Relaxed structures from a DFT study of an adlayer of CO on Al-terminated D023-ZrAl3(110)

They can include metastable forms and reference structures, such as a clean host or a free molecule. Learned potentials proposed many of the starting structures, and made any amorphous part.

A slab (Al66COZr18), relaxed in rev-vdW-DF2 with the first 48 atoms held:
86
Lattice="12.1265 0 0 -0.2084 12.1247 0 0 0 25" pbc="T T F"
Al 6.063 0 6
Al 0.993 1.01 6
Al 8.05 2.021 6
Al 2.979 3.031 6
Al 10.036 4.042 6
Al 4.966 5.052 6
Al -0.104 6.062 6
Al 6.952 7.073 6
Al 1.882 8.083 6
Al 8.938 9.094 6
Al 3.869 10.104 6
Al 10.925 11.114 6
Al 3.529 0.505 7.417
Zr 10.662 1.439 7.417
Zr 5.437 2.602 7.417
Al 0.444 3.537 7.417
Al 7.502 4.546 7.417
Zr 2.508 5.481 7.417
Zr 9.41 6.644 7.417
Al 4.416 7.579 7.417
Al 11.474 8.588 7.417
Zr 6.481 9.523 7.417
Zr 1.256 10.685 7.417
Al 8.389 11.62 7.417
Al 6.063 0 8.834
Al 0.993 1.01 8.834
Al 8.05 2.021 8.834
Al 2.979 3.031 8.834
Al 10.036 4.042 8.834
Al 4.966 5.052 8.834
Al -0.104 6.062 8.834
Al 6.952 7.073 8.834
Al 1.882 8.083 8.834
Al 8.938 9.094 8.834
Al 3.869 10.104 8.834
Al 10.925 11.114 8.834
Zr 3.451 0.581 10.25
Al 10.584 1.516 10.25
Al 5.515 2.525 10.25
Zr 0.522 3.46 10.25
Zr 7.423 4.623 10.25
Al 2.43 5.558 10.25
Al 9.488 6.567 10.25
Zr 4.495 7.502 10.25
Zr 11.396 8.665 10.25
Al 6.403 9.599 10.25
Al 1.334 10.608 10.25
Zr 8.467 11.543 10.25
Al 6.071 0.004 11.572
Al 8.046 2.013 11.571
Al 10.032 4.041 11.59
Al -0.103 6.065 11.59
Al 1.879 8.082 11.59
Al 3.869 10.108 11.59
Al 1.007 1.024 11.722
Al 2.967 3.015 11.73
Al 4.98 5.065 11.728
Al 6.939 7.06 11.722
Al 8.955 9.105 11.72
Al 10.914 11.098 11.721
Zr 10.653 1.445 13.048
Zr 6.476 9.532 13.048
Zr 2.513 5.477 13.073
Zr 9.428 6.639 13.051
Zr 1.263 10.668 13.052
Zr 5.447 2.599 13.184
Al 0.465 3.488 13.349
Al 4.465 7.561 13.344
Al 3.44 0.553 13.39
Al 7.458 4.636 13.377
Al 11.416 8.646 13.407
Al 8.457 11.553 13.445
Al 8.108 2.02 14.208
Al -0.099 6.065 14.25
Al 1.88 8.079 14.25
Al 3.862 10.098 14.25
Al 5.855 12.066 14.21
Al 10.043 4.049 14.25
Al 2.868 3.04 14.544
Al 4.956 5.166 14.541
Al 8.949 9.09 14.547
Al 10.929 11.105 14.547
Al 0.99 1.026 14.552
Al 6.936 7.074 14.552
C 5.538 2.6 15.392
O 5.596 2.585 16.566

A slab (Al66COZr18), relaxed in rev-vdW-DF2 with the first 48 atoms held:
86
Lattice="12.1265 0 0 -0.2084 12.1247 0 0 0 25" pbc="T T F"
Al 6.063 0 6
Al 0.993 1.01 6
Al 8.05 2.021 6
Al 2.979 3.031 6
Al 10.036 4.042 6
Al 4.966 5.052 6
Al -0.104 6.062 6
Al 6.952 7.073 6
Al 1.882 8.083 6
Al 8.938 9.094 6
Al 3.869 10.104 6
Al 10.925 11.114 6
Al 3.529 0.505 7.417
Zr 10.662 1.439 7.417
Zr 5.437 2.602 7.417
Al 0.444 3.537 7.417
Al 7.502 4.546 7.417
Zr 2.508 5.481 7.417
Zr 9.41 6.644 7.417
Al 4.416 7.579 7.417
Al 11.474 8.588 7.417
Zr 6.481 9.523 7.417
Zr 1.256 10.685 7.417
Al 8.389 11.62 7.417
Al 6.063 0 8.834
Al 0.993 1.01 8.834
Al 8.05 2.021 8.834
Al 2.979 3.031 8.834
Al 10.036 4.042 8.834
Al 4.966 5.052 8.834
Al -0.104 6.062 8.834
Al 6.952 7.073 8.834
Al 1.882 8.083 8.834
Al 8.938 9.094 8.834
Al 3.869 10.104 8.834
Al 10.925 11.114 8.834
Zr 3.451 0.581 10.25
Al 10.584 1.516 10.25
Al 5.515 2.525 10.25
Zr 0.522 3.46 10.25
Zr 7.423 4.623 10.25
Al 2.43 5.558 10.25
Al 9.488 6.567 10.25
Zr 4.495 7.502 10.25
Zr 11.396 8.665 10.25
Al 6.403 9.599 10.25
Al 1.334 10.608 10.25
Zr 8.467 11.543 10.25
Al 6.076 0.004 11.585
Al 8.068 2.022 11.586
Al 10.036 4.024 11.587
Al 12.015 6.053 11.583
Al 1.888 8.081 11.628
Al 3.872 10.102 11.638
Al 1.023 1.033 11.723
Al 2.971 3.033 11.72
Al 4.966 5.084 11.723
Al 6.918 7.074 11.724
Al 8.936 9.099 11.72
Al 10.903 11.081 11.736
Zr 5.477 2.63 13.033
Zr 9.377 6.602 13.031
Zr 1.289 10.662 13.015
Zr 10.72 1.383 13.127
Zr 2.477 5.512 13.073
Zr 6.454 9.552 13.086
Al 3.513 0.616 13.303
Al 11.374 8.583 13.269
Al 0.516 3.484 13.39
Al 7.428 4.615 13.449
Al 4.398 7.598 13.419
Al 8.464 11.536 13.427
Al 6.078 0.065 14.245
Al 8.079 2.016 14.242
Al 10.03 4.01 14.242
Al 11.95 6.032 14.244
Al 1.735 8.02 14.422
Al 3.882 10.249 14.439
Al 2.998 3.026 14.531
Al 4.958 5.094 14.542
Al 6.909 7.076 14.545
Al 8.973 9.072 14.537
Al 1.08 0.995 14.586
Al 11.062 10.996 14.645
C 2.018 9.878 15.08
O 1.017 10.827 15.287

A slab (Al66COZr18), relaxed in rev-vdW-DF2 with the first 48 atoms held:
86
Lattice="12.1265 0 0 -0.2084 12.1247 0 0 0 25" pbc="T T F"
Al 6.063 0 6
Al 0.993 1.01 6
Al 8.05 2.021 6
Al 2.979 3.031 6
Al 10.036 4.042 6
Al 4.966 5.052 6
Al -0.104 6.062 6
Al 6.952 7.073 6
Al 1.882 8.083 6
Al 8.938 9.094 6
Al 3.869 10.104 6
Al 10.925 11.114 6
Al 3.529 0.505 7.417
Zr 10.662 1.439 7.417
Zr 5.437 2.602 7.417
Al 0.444 3.537 7.417
Al 7.502 4.546 7.417
Zr 2.508 5.481 7.417
Zr 9.41 6.644 7.417
Al 4.416 7.579 7.417
Al 11.474 8.588 7.417
Zr 6.481 9.523 7.417
Zr 1.256 10.685 7.417
Al 8.389 11.62 7.417
Al 6.063 0 8.834
Al 0.993 1.01 8.834
Al 8.05 2.021 8.834
Al 2.979 3.031 8.834
Al 10.036 4.042 8.834
Al 4.966 5.052 8.834
Al -0.104 6.062 8.834
Al 6.952 7.073 8.834
Al 1.882 8.083 8.834
Al 8.938 9.094 8.834
Al 3.869 10.104 8.834
Al 10.925 11.114 8.834
Zr 3.451 0.581 10.25
Al 10.584 1.516 10.25
Al 5.515 2.525 10.25
Zr 0.522 3.46 10.25
Zr 7.423 4.623 10.25
Al 2.43 5.558 10.25
Al 9.488 6.567 10.25
Zr 4.495 7.502 10.25
Zr 11.396 8.665 10.25
Al 6.403 9.599 10.25
Al 1.334 10.608 10.25
Zr 8.467 11.543 10.25
Al 6.058 0.002 11.588
Al 8.05 2.021 11.585
Al 10.036 4.04 11.584
Al -0.103 6.058 11.588
Al 1.882 8.083 11.585
Al 3.867 10.104 11.584
Al 1.007 1.024 11.722
Al 2.969 3.02 11.719
Al 4.98 5.066 11.724
Al 6.936 7.056 11.72
Al 8.942 9.097 11.702
Al 10.919 11.109 11.688
Zr 5.449 2.593 13.048
Zr 2.499 5.493 13.048
Zr 9.418 6.628 13.044
Zr 6.465 9.531 13.044
Zr 10.657 1.444 13.053
Zr 1.26 10.68 13.054
Al 3.467 0.567 13.412
Al 0.507 3.477 13.412
Al 7.44 4.605 13.416
Al 4.476 7.518 13.416
Al 11.402 8.655 13.432
Al 8.458 11.549 13.431
Al 6.057 0.002 14.238
Al 8.046 2.014 14.239
Al 10.038 4.032 14.235
Al -0.102 6.056 14.238
Al 1.875 8.079 14.239
Al 3.859 10.106 14.235
Al 1.011 1.029 14.537
Al 2.976 3.028 14.531
Al 4.977 5.063 14.542
Al 6.935 7.055 14.544
Al 8.908 9.063 14.498
Al 10.954 11.143 14.582
C 10.689 10.902 16.53
O 10.511 10.742 17.658

A slab (Al66COZr18), relaxed in rev-vdW-DF2 with the first 48 atoms held:
86
Lattice="12.1265 0 0 -0.2084 12.1247 0 0 0 25" pbc="T T F"
Al 6.063 0 6
Al 0.993 1.01 6
Al 8.05 2.021 6
Al 2.979 3.031 6
Al 10.036 4.042 6
Al 4.966 5.052 6
Al -0.104 6.062 6
Al 6.952 7.073 6
Al 1.882 8.083 6
Al 8.938 9.094 6
Al 3.869 10.104 6
Al 10.925 11.114 6
Al 3.529 0.505 7.417
Zr 10.662 1.439 7.417
Zr 5.437 2.602 7.417
Al 0.444 3.537 7.417
Al 7.502 4.546 7.417
Zr 2.508 5.481 7.417
Zr 9.41 6.644 7.417
Al 4.416 7.579 7.417
Al 11.474 8.588 7.417
Zr 6.481 9.523 7.417
Zr 1.256 10.685 7.417
Al 8.389 11.62 7.417
Al 6.063 0 8.834
Al 0.993 1.01 8.834
Al 8.05 2.021 8.834
Al 2.979 3.031 8.834
Al 10.036 4.042 8.834
Al 4.966 5.052 8.834
Al -0.104 6.062 8.834
Al 6.952 7.073 8.834
Al 1.882 8.083 8.834
Al 8.938 9.094 8.834
Al 3.869 10.104 8.834
Al 10.925 11.114 8.834
Zr 3.451 0.581 10.25
Al 10.584 1.516 10.25
Al 5.515 2.525 10.25
Zr 0.522 3.46 10.25
Zr 7.423 4.623 10.25
Al 2.43 5.558 10.25
Al 9.488 6.567 10.25
Zr 4.495 7.502 10.25
Zr 11.396 8.665 10.25
Al 6.403 9.599 10.25
Al 1.334 10.608 10.25
Zr 8.467 11.543 10.25
Al 6.063 0 11.585
Al 8.048 2.026 11.588
Al 10.036 4.043 11.584
Al -0.104 6.062 11.585
Al 1.887 8.082 11.588
Al 3.87 10.104 11.584
Al 1.01 1.027 11.72
Al 2.965 3.017 11.724
Al 4.977 5.063 11.719
Al 6.938 7.059 11.722
Al 8.944 9.099 11.688
Al 10.922 11.111 11.702
Zr 10.654 1.456 13.044
Zr 5.446 2.591 13.048
Zr 2.497 5.49 13.048
Zr 1.272 10.677 13.044
Zr 9.415 6.64 13.054
Zr 6.477 9.528 13.053
Al 3.469 0.566 13.416
Al 0.506 3.478 13.416
Al 7.439 4.606 13.412
Al 4.478 7.517 13.412
Al 11.406 8.658 13.432
Al 8.461 11.552 13.431
Al 6.07 0.004 14.239
Al 8.048 2.027 14.239
Al 10.034 4.051 14.235
Al -0.101 6.069 14.239
Al 1.889 8.081 14.238
Al 3.878 10.102 14.235
Al 1.01 1.028 14.544
Al 2.969 3.02 14.542
Al 4.969 5.055 14.531
Al 6.935 7.054 14.537
Al 10.955 11.145 14.498
Al 8.911 9.064 14.582
C 9.133 9.339 16.531
O 9.279 9.526 17.659

A slab (Al66COZr18), relaxed in rev-vdW-DF2 with the first 48 atoms held:
86
Lattice="12.1265 0 0 -0.2084 12.1247 0 0 0 25" pbc="T T F"
Al 6.063 0 6
Al 0.993 1.01 6
Al 8.05 2.021 6
Al 2.979 3.031 6
Al 10.036 4.042 6
Al 4.966 5.052 6
Al -0.104 6.062 6
Al 6.952 7.073 6
Al 1.882 8.083 6
Al 8.938 9.094 6
Al 3.869 10.104 6
Al 10.925 11.114 6
Al 3.529 0.505 7.417
Zr 10.662 1.439 7.417
Zr 5.437 2.602 7.417
Al 0.444 3.537 7.417
Al 7.502 4.546 7.417
Zr 2.508 5.481 7.417
Zr 9.41 6.644 7.417
Al 4.416 7.579 7.417
Al 11.474 8.588 7.417
Zr 6.481 9.523 7.417
Zr 1.256 10.685 7.417
Al 8.389 11.62 7.417
Al 6.063 0 8.834
Al 0.993 1.01 8.834
Al 8.05 2.021 8.834
Al 2.979 3.031 8.834
Al 10.036 4.042 8.834
Al 4.966 5.052 8.834
Al -0.104 6.062 8.834
Al 6.952 7.073 8.834
Al 1.882 8.083 8.834
Al 8.938 9.094 8.834
Al 3.869 10.104 8.834
Al 10.925 11.114 8.834
Zr 3.451 0.581 10.25
Al 10.584 1.516 10.25
Al 5.515 2.525 10.25
Zr 0.522 3.46 10.25
Zr 7.423 4.623 10.25
Al 2.43 5.558 10.25
Al 9.488 6.567 10.25
Zr 4.495 7.502 10.25
Zr 11.396 8.665 10.25
Al 6.403 9.599 10.25
Al 1.334 10.608 10.25
Zr 8.467 11.543 10.25
Al 6.058 0.002 11.588
Al 8.05 2.021 11.585
Al 10.036 4.04 11.584
Al -0.103 6.058 11.588
Al 1.882 8.083 11.585
Al 3.867 10.104 11.584
Al 1.007 1.024 11.722
Al 2.969 3.02 11.719
Al 4.98 5.066 11.724
Al 6.936 7.056 11.72
Al 8.942 9.097 11.702
Al 10.919 11.109 11.688
Zr 5.449 2.593 13.048
Zr 2.499 5.492 13.048
Zr 9.418 6.628 13.044
Zr 6.465 9.531 13.045
Zr 10.657 1.444 13.052
Zr 1.26 10.681 13.055
Al 3.468 0.566 13.412
Al 0.507 3.476 13.412
Al 7.44 4.605 13.416
Al 4.476 7.518 13.416
Al 11.402 8.655 13.433
Al 8.459 11.549 13.43
Al 6.057 0.002 14.238
Al 8.046 2.014 14.239
Al 10.038 4.032 14.235
Al -0.102 6.055 14.238
Al 1.876 8.079 14.239
Al 3.859 10.106 14.235
Al 1.012 1.028 14.537
Al 2.977 3.028 14.531
Al 4.977 5.063 14.542
Al 6.935 7.055 14.544
Al 8.908 9.063 14.498
Al 10.954 11.142 14.582
C 10.657 10.944 16.53
O 10.451 10.819 17.658

A slab (Al66C3O3Zr18), relaxed in rev-vdW-DF2 with the first 48 atoms held:
90
Lattice="12.1265 0 0 -0.2084 12.1247 0 0 0 25" pbc="T T F"
Al 6.063 0 6
Al 0.993 1.01 6
Al 8.05 2.021 6
Al 2.979 3.031 6
Al 10.036 4.042 6
Al 4.966 5.052 6
Al -0.104 6.062 6
Al 6.952 7.073 6
Al 1.882 8.083 6
Al 8.938 9.094 6
Al 3.869 10.104 6
Al 10.925 11.114 6
Al 3.529 0.505 7.417
Zr 10.662 1.439 7.417
Zr 5.437 2.602 7.417
Al 0.444 3.537 7.417
Al 7.502 4.546 7.417
Zr 2.508 5.481 7.417
Zr 9.41 6.644 7.417
Al 4.416 7.579 7.417
Al 11.474 8.588 7.417
Zr 6.481 9.523 7.417
Zr 1.256 10.685 7.417
Al 8.389 11.62 7.417
Al 6.063 0 8.834
Al 0.993 1.01 8.834
Al 8.05 2.021 8.834
Al 2.979 3.031 8.834
Al 10.036 4.042 8.834
Al 4.966 5.052 8.834
Al -0.104 6.062 8.834
Al 6.952 7.073 8.834
Al 1.882 8.083 8.834
Al 8.938 9.094 8.834
Al 3.869 10.104 8.834
Al 10.925 11.114 8.834
Zr 3.451 0.581 10.25
Al 10.584 1.516 10.25
Al 5.515 2.525 10.25
Zr 0.522 3.46 10.25
Zr 7.423 4.623 10.25
Al 2.43 5.558 10.25
Al 9.488 6.567 10.25
Zr 4.495 7.502 10.25
Zr 11.396 8.665 10.25
Al 6.403 9.599 10.25
Al 1.334 10.608 10.25
Zr 8.467 11.543 10.25
Al 6.065 0.004 11.577
Al 8.046 2.019 11.577
Al 10.038 4.045 11.577
Al 12.019 6.061 11.577
Al 1.884 8.087 11.577
Al 3.865 10.102 11.576
Al 1.011 1.022 11.729
Al 2.969 3.013 11.729
Al 4.984 5.064 11.729
Al 6.941 7.055 11.729
Al 8.957 9.105 11.729
Al 10.914 11.096 11.729
Zr 10.662 1.439 13.063
Zr 2.509 5.481 13.063
Zr 6.481 9.523 13.063
Zr 5.449 2.593 13.199
Zr 9.422 6.634 13.199
Zr 1.268 10.676 13.199
Al 3.456 0.578 13.346
Al 0.455 3.526 13.289
Al 7.429 4.62 13.345
Al 4.428 7.568 13.289
Al 11.402 8.661 13.346
Al 8.401 11.609 13.289
Al 8.104 2.018 14.229
Al 10.04 3.988 14.23
Al -0.05 6.06 14.229
Al 1.886 8.03 14.23
Al 3.922 10.101 14.229
Al 5.859 12.071 14.23
Al 0.965 1.124 14.552
Al 2.866 3.058 14.553
Al 4.937 5.166 14.552
Al 6.838 7.099 14.553
Al 8.91 9.207 14.552
Al 10.811 11.141 14.553
C 5.495 2.569 15.411
C 9.467 6.609 15.411
C 1.314 10.652 15.411
O 5.53 2.545 16.585
O 9.501 6.584 16.585
O 1.348 10.627 16.585

A slab (Al66C3O3Zr18), relaxed in rev-vdW-DF2 with the first 48 atoms held:
90
Lattice="12.1265 0 0 -0.2084 12.1247 0 0 0 25" pbc="T T F"
Al 6.063 0 6
Al 0.993 1.01 6
Al 8.05 2.021 6
Al 2.979 3.031 6
Al 10.036 4.042 6
Al 4.966 5.052 6
Al -0.104 6.062 6
Al 6.952 7.073 6
Al 1.882 8.083 6
Al 8.938 9.094 6
Al 3.869 10.104 6
Al 10.925 11.114 6
Al 3.529 0.505 7.417
Zr 10.662 1.439 7.417
Zr 5.437 2.602 7.417
Al 0.444 3.537 7.417
Al 7.502 4.546 7.417
Zr 2.508 5.481 7.417
Zr 9.41 6.644 7.417
Al 4.416 7.579 7.417
Al 11.474 8.588 7.417
Zr 6.481 9.523 7.417
Zr 1.256 10.685 7.417
Al 8.389 11.62 7.417
Al 6.063 0 8.834
Al 0.993 1.01 8.834
Al 8.05 2.021 8.834
Al 2.979 3.031 8.834
Al 10.036 4.042 8.834
Al 4.966 5.052 8.834
Al -0.104 6.062 8.834
Al 6.952 7.073 8.834
Al 1.882 8.083 8.834
Al 8.938 9.094 8.834
Al 3.869 10.104 8.834
Al 10.925 11.114 8.834
Zr 3.451 0.581 10.25
Al 10.584 1.516 10.25
Al 5.515 2.525 10.25
Zr 0.522 3.46 10.25
Zr 7.423 4.623 10.25
Al 2.43 5.558 10.25
Al 9.488 6.567 10.25
Zr 4.495 7.502 10.25
Zr 11.396 8.665 10.25
Al 6.403 9.599 10.25
Al 1.334 10.608 10.25
Zr 8.467 11.543 10.25
Al 8.046 2.011 11.581
Al 10.031 4.043 11.6
Al -0.105 6.067 11.6
Al 1.892 8.087 11.581
Al 3.871 10.107 11.565
Al 5.852 12.123 11.565
Al 1.009 1.029 11.735
Al 2.962 3.015 11.735
Al 4.982 5.062 11.726
Al 6.939 7.057 11.727
Al 8.954 9.106 11.727
Al 10.915 11.098 11.726
Zr 10.665 1.446 13.067
Zr 2.502 5.479 13.067
Zr 9.412 6.642 13.076
Zr 5.451 2.607 13.189
Zr 6.487 9.518 13.191
Zr 1.251 10.671 13.189
Al 0.455 3.526 13.271
Al 7.486 4.585 13.285
Al 4.444 7.543 13.32
Al 11.436 8.602 13.283
Al 8.425 11.595 13.317
Al 3.441 0.59 13.401
Al 6.052 0 14.203
Al 8.113 2.027 14.237
Al 1.878 8.02 14.237
Al 3.868 10.114 14.203
Al 10.049 4.05 14.279
Al 12.015 6.05 14.279
Al 4.951 5.15 14.546
Al 10.826 11.128 14.545
Al 0.954 1.135 14.567
Al 2.854 3.068 14.566
Al 6.965 6.956 14.553
Al 9.057 9.083 14.552
C 5.571 2.679 15.397
C 6.49 9.536 15.405
C 1.174 10.543 15.396
O 5.64 2.689 16.571
O 6.465 9.57 16.579
O 1.163 10.47 16.57

A slab (Al66C3O3Zr18), relaxed in rev-vdW-DF2 with the first 48 atoms held:
90
Lattice="12.1265 0 0 -0.2084 12.1247 0 0 0 25" pbc="T T F"
Al 6.063 0 6
Al 0.993 1.01 6
Al 8.05 2.021 6
Al 2.979 3.031 6
Al 10.036 4.042 6
Al 4.966 5.052 6
Al -0.104 6.062 6
Al 6.952 7.073 6
Al 1.882 8.083 6
Al 8.938 9.094 6
Al 3.869 10.104 6
Al 10.925 11.114 6
Al 3.529 0.505 7.417
Zr 10.662 1.439 7.417
Zr 5.437 2.602 7.417
Al 0.444 3.537 7.417
Al 7.502 4.546 7.417
Zr 2.508 5.481 7.417
Zr 9.41 6.644 7.417
Al 4.416 7.579 7.417
Al 11.474 8.588 7.417
Zr 6.481 9.523 7.417
Zr 1.256 10.685 7.417
Al 8.389 11.62 7.417
Al 6.063 0 8.834
Al 0.993 1.01 8.834
Al 8.05 2.021 8.834
Al 2.979 3.031 8.834
Al 10.036 4.042 8.834
Al 4.966 5.052 8.834
Al -0.104 6.062 8.834
Al 6.952 7.073 8.834
Al 1.882 8.083 8.834
Al 8.938 9.094 8.834
Al 3.869 10.104 8.834
Al 10.925 11.114 8.834
Zr 3.451 0.581 10.25
Al 10.584 1.516 10.25
Al 5.515 2.525 10.25
Zr 0.522 3.46 10.25
Zr 7.423 4.623 10.25
Al 2.43 5.558 10.25
Al 9.488 6.567 10.25
Zr 4.495 7.502 10.25
Zr 11.396 8.665 10.25
Al 6.403 9.599 10.25
Al 1.334 10.608 10.25
Zr 8.467 11.543 10.25
Al 6.063 0.006 11.586
Al 8.044 2.024 11.584
Al 10.045 4.047 11.578
Al -0.103 6.058 11.564
Al 1.874 8.075 11.589
Al 3.869 10.106 11.597
Al 1.015 1.026 11.735
Al 2.97 3.015 11.727
Al 4.979 5.065 11.727
Al 6.933 7.054 11.741
Al 8.956 9.105 11.725
Al 10.912 11.102 11.719
Zr 10.642 1.45 13.04
Zr 1.269 10.663 13.045
Zr 6.489 9.536 13.06
Zr 5.408 2.62 13.235
Zr 2.544 5.453 13.231
Zr 9.418 6.639 13.185
Al 3.46 0.502 13.317
Al 0.455 3.471 13.347
Al 7.473 4.59 13.276
Al 4.447 7.591 13.252
Al 11.42 8.675 13.406
Al 8.439 11.599 13.353
Al 8.091 2.003 14.242
Al 10.042 3.991 14.23
Al -0.087 6.08 14.2
Al 1.875 8.134 14.246
Al 5.863 12.071 14.24
Al 3.871 10.104 14.272
Al 2.845 2.885 14.525
Al 5.097 5.191 14.525
Al 0.978 0.982 14.568
Al 6.862 7.13 14.564
Al 8.925 9.209 14.55
Al 10.915 11.13 14.556
C 5.433 2.613 15.447
C 2.586 5.496 15.441
C 9.332 6.489 15.389
O 5.479 2.583 16.62
O 2.562 5.55 16.614
O 9.314 6.407 16.562

A slab (Al66C6O6Zr18), relaxed in rev-vdW-DF2 with the first 48 atoms held:
96
Lattice="12.1265 0 0 -0.2084 12.1247 0 0 0 25" pbc="T T F"
Al 6.063 0 6
Al 0.993 1.01 6
Al 8.05 2.021 6
Al 2.979 3.031 6
Al 10.036 4.042 6
Al 4.966 5.052 6
Al -0.104 6.062 6
Al 6.952 7.073 6
Al 1.882 8.083 6
Al 8.938 9.094 6
Al 3.869 10.104 6
Al 10.925 11.114 6
Al 3.529 0.505 7.417
Zr 10.662 1.439 7.417
Zr 5.437 2.602 7.417
Al 0.444 3.537 7.417
Al 7.502 4.546 7.417
Zr 2.508 5.481 7.417
Zr 9.41 6.644 7.417
Al 4.416 7.579 7.417
Al 11.474 8.588 7.417
Zr 6.481 9.523 7.417
Zr 1.256 10.685 7.417
Al 8.389 11.62 7.417
Al 6.063 0 8.834
Al 0.993 1.01 8.834
Al 8.05 2.021 8.834
Al 2.979 3.031 8.834
Al 10.036 4.042 8.834
Al 4.966 5.052 8.834
Al -0.104 6.062 8.834
Al 6.952 7.073 8.834
Al 1.882 8.083 8.834
Al 8.938 9.094 8.834
Al 3.869 10.104 8.834
Al 10.925 11.114 8.834
Zr 3.451 0.581 10.25
Al 10.584 1.516 10.25
Al 5.515 2.525 10.25
Zr 0.522 3.46 10.25
Zr 7.423 4.623 10.25
Al 2.43 5.558 10.25
Al 9.488 6.567 10.25
Zr 4.495 7.502 10.25
Zr 11.396 8.665 10.25
Al 6.403 9.599 10.25
Al 1.334 10.608 10.25
Zr 8.467 11.543 10.25
Al 6.071 0.002 11.588
Al 8.049 2.026 11.572
Al 10.036 4.042 11.578
Al 12.013 6.061 11.585
Al 1.879 8.082 11.581
Al 3.884 10.108 11.596
Al 1.014 1.031 11.731
Al 2.959 3.022 11.72
Al 4.975 5.066 11.718
Al 6.935 7.061 11.717
Al 8.959 9.108 11.708
Al 10.914 11.102 11.737
Zr 1.283 10.684 13.046
Zr 10.667 1.469 13.152
Zr 5.394 2.612 13.199
Al 7.49 4.54 13.235
Zr 2.528 5.492 13.212
Zr 9.361 6.71 13.237
Al 4.435 7.59 13.197
Zr 6.549 9.483 13.243
Al 3.503 0.505 13.28
Al 0.464 3.523 13.316
Al 11.505 8.614 13.26
Al 8.455 11.611 13.308
Al 8.035 2.004 14.232
Al 10.009 4.063 14.232
Al 1.9 8.153 14.246
Al 11.999 6.078 14.331
Al 3.856 10.125 14.275
Al 5.867 12.106 14.255
Al 2.849 2.914 14.536
Al 5.037 5.117 14.494
Al 6.814 6.942 14.503
Al 9.128 9.253 14.519
Al 1.079 0.962 14.561
Al 11.006 11.057 14.563
C 10.693 1.58 15.361
C 5.451 2.65 15.408
C 2.811 5.818 15.373
C 9.108 6.851 15.419
C 6.69 9.309 15.441
C 11.98 5.917 16.33
O 10.689 1.648 16.536
O 2.911 5.99 16.537
O 5.516 2.631 16.583
O 9.05 6.856 16.604
O 6.708 9.284 16.62
O 11.964 5.8 17.467

A slab (Al66C6O6Zr18), relaxed in rev-vdW-DF2 with the first 48 atoms held:
96
Lattice="12.1265 0 0 -0.2084 12.1247 0 0 0 25" pbc="T T F"
Al 6.063 0 6
Al 0.993 1.01 6
Al 8.05 2.021 6
Al 2.979 3.031 6
Al 10.036 4.042 6
Al 4.966 5.052 6
Al -0.104 6.062 6
Al 6.952 7.073 6
Al 1.882 8.083 6
Al 8.938 9.094 6
Al 3.869 10.104 6
Al 10.925 11.114 6
Al 3.529 0.505 7.417
Zr 10.662 1.439 7.417
Zr 5.437 2.602 7.417
Al 0.444 3.537 7.417
Al 7.502 4.546 7.417
Zr 2.508 5.481 7.417
Zr 9.41 6.644 7.417
Al 4.416 7.579 7.417
Al 11.474 8.588 7.417
Zr 6.481 9.523 7.417
Zr 1.256 10.685 7.417
Al 8.389 11.62 7.417
Al 6.063 0 8.834
Al 0.993 1.01 8.834
Al 8.05 2.021 8.834
Al 2.979 3.031 8.834
Al 10.036 4.042 8.834
Al 4.966 5.052 8.834
Al -0.104 6.062 8.834
Al 6.952 7.073 8.834
Al 1.882 8.083 8.834
Al 8.938 9.094 8.834
Al 3.869 10.104 8.834
Al 10.925 11.114 8.834
Zr 3.451 0.581 10.25
Al 10.584 1.516 10.25
Al 5.515 2.525 10.25
Zr 0.522 3.46 10.25
Zr 7.423 4.623 10.25
Al 2.43 5.558 10.25
Al 9.488 6.567 10.25
Zr 4.495 7.502 10.25
Zr 11.396 8.665 10.25
Al 6.403 9.599 10.25
Al 1.334 10.608 10.25
Zr 8.467 11.543 10.25
Al 6.063 0.001 11.574
Al 8.039 2.02 11.582
Al 10.025 4.038 11.574
Al -0.1 6.064 11.582
Al 1.89 8.077 11.586
Al 3.874 10.112 11.578
Al 1.009 1.025 11.734
Al 2.965 3.027 11.704
Al 4.981 5.067 11.709
Al 6.936 7.062 11.734
Al 8.957 9.108 11.727
Al 10.904 11.105 11.73
Zr 9.426 6.642 13.038
Zr 1.247 10.664 13.046
Al 3.495 0.483 13.248
Zr 10.658 1.476 13.172
Zr 5.374 2.651 13.232
Al 0.456 3.533 13.234
Al 7.512 4.567 13.248
Zr 2.562 5.452 13.248
Zr 6.486 9.546 13.174
Al 4.482 7.567 13.271
Al 11.472 8.588 13.292
Al 8.475 11.564 13.407
Al 6.05 0.015 14.217
Al 10.019 4.102 14.226
Al 1.897 8.125 14.245
Al 3.814 10.11 14.242
Al 8.014 2.013 14.317
Al 12.009 6.075 14.331
Al 2.799 2.869 14.492
Al 5.141 5.202 14.509
Al 1.048 0.927 14.553
Al 7.03 7.008 14.555
Al 9.076 9.051 14.567
Al 10.954 10.998 14.577
C 10.976 1.878 15.311
C 5.133 2.75 15.417
C 2.747 5.398 15.445
C 6.435 9.565 15.386
C 8.039 1.932 16.321
C 11.912 6.256 16.329
O 11.1 2.064 16.474
O 5.073 2.739 16.6
O 2.785 5.41 16.624
O 6.399 9.59 16.56
O 8.049 1.845 17.462
O 11.783 6.398 17.459
